Simulation summary

MnFeAl2 (Fm-3m) by MS1 → computed energy gap 0.00 eV
In2Au2Sn (P-3m1, trigonal) by mBEEF → computed energy gap 0.00 eV
SrAg5 (P6/mmm, hexagonal), (11-20) plane strained biaxially by -3% by r2SCAN → computed energy gap 0.00 eV
BaCa3Se4 (P4/mmm), at 4 GPa by HSE06 → computed energy gap 2.67 eV